Computed values

Task: estimate the optB88-vdW result for the (11-20) surface of HfTi3As2P2 in P3m1 (5.3 Å film).
Answer: work function Φ 4.4 eV

Q: What does rMS-RPBEl give for a BaPdInGa(11-20) slab in No. 160 (film thickness 6.7 Å)?
A: The work function Φ is 2.8 eV.

Q: What does vdW-DF-cx give for an ordered Hf0.4Zr0.4Ti0.2N(110) slab in No. 107 (film thickness 6.7 Å)?
A: The work function Φ is 2.3 eV.

Task: estimate the r2SCAN result for a Co2Pt2Ni3(11-20) slab in No. 166 (film thickness 5.2 Å).
Answer: work function Φ 4.7 eV